Calculated properties

Compound & Symmetry & System & Method & Result \\
\hline
β-NaFeO2-type zinc germanium nitride & - & uniaxial strain ∥ [001]: +2% & PET-MAD-S 1.6 (machine-learned potential) & strain energy 4.716 meV per atom; tension-positive uniaxial stress 6.730 GPa \\
monoclinic FrK2AgAu2Sb2 & C2/m, no. 12 & - & TASK & onset energy of strong light absorption (abs. coeff. 10/μm) 2.472 eV; R at 589 nm 26.81 %; refractive index n (λ = 589 nm) 3.145; k (589 nm) 0.095; refractive index n (λ = 193 nm) 1.247; k (193 nm) 1.252 \\
cubic RbTlRuF6 & F-43m, no. 216 & - & DFT-PBEsol & net magnetic moment μ 0.22 μB/atom \\
Cr4Mo3 & C2/m & +0.75% biaxial strain in the (001) plane & PET-OMat-S (machine-learned potential) & volume per atom 13.6 Å^3/atom \\